Computed values

We ran r²SCAN+U on Ca2Co2O5 (Pbcm) and found that its density is 4.32 g/cc, its decomposition energy (negative if stable) is 70 meV/atom and its density of states at the Fermi energy is 0.09 per eV per atom.

We ran r²SCAN on Ag3AuCd (Cm) and found that its density is 11.80 g/cc, its decomposition energy (negative if stable) is 1 meV/atom, its cohesive energy E_c is 2.72 eV per atom and its density of states at the Fermi energy is 0.26 per eV per atom.

We ran r²SCAN+U on Sr2FeTaO6 (P21/c) and found that its density is 6.73 g/cc and its decomposition energy (negative if stable) is -48 meV/atom.

When V4As3 (C2/m) is calculated with r²SCAN, the density is 6.54 g/cc, the decomposition energy (negative if stable) is -4 meV/atom, the cohesive energy E_c is 4.52 eV per atom and the density of states at the Fermi energy is 0.42 per eV per atom.

We ran r²SCAN on Sr5NiNb36O96 (Pm) and found that its density is 4.97 g/cc, its decomposition energy (negative if stable) is 21 meV/atom and its cohesive energy E_c is 6.68 eV per atom.

We ran r²SCAN on SrAgO2 (C2/m) and found that its density is 6.13 g/cc, its decomposition energy (negative if stable) is 13 meV/atom and its cohesive energy E_c is 4.23 eV per atom.

We ran r²SCAN+rVV10 on Cd2SiS4 (I-4) and found that its density is 3.99 g/cc, its decomposition energy (negative if stable) is 19 meV/atom and its cohesive energy E_c is 3.60 eV per atom.

When LaUO4 (I41/amd) is calculated with r²SCAN, the density is 8.83 g/cc, the decomposition energy (negative if stable) is 70 meV/atom and the cohesive energy E_c is 7.14 eV per atom.